Simulation summary

Within r2SCAN+D4, trigonal bismuth(III) telluride (Bi2Te3) (P-3c1, trigonal) is found to have a calculated excess of a free layer's least direct gap over its band gap of 0.21 eV, a depth of a free layer's highest filled level below the vacuum's of 5.62 eV, a step in the vacuum level across a free layer of 0.00 eV, a calculated excess of a free layer's band gap over the crystal's of 0.30 eV and a net moment of a free layer of 0 μB per nm². Within r2SCAN+D3, Li2HfCl6 (R-3) is found to have a calculated excess of a free layer's least direct gap over its band gap of 0.05 eV, a depth of a free layer's highest filled level below the vacuum's of 8.52 eV, a step in the vacuum level across a free layer of 0.00 eV, a calculated excess of a free layer's band gap over the crystal's of 0.23 eV and a net moment of a free layer of 0 μB per nm². Within r2SCAN+U+rVV10, rhombohedral Mn3Pb2O8 (R-3m, rhombohedral) (orbitals: Mn O Pb) is found to have a calculated excess of a free layer's least direct gap over its band gap of 0.30 eV, a depth of a free layer's highest filled level below the vacuum's of 5.23 eV, a step in the vacuum level across a free layer of 0.00 eV, a calculated excess of a free layer's band gap over the crystal's of 0.40 eV and a net moment of a free layer of 31.7 μB per nm².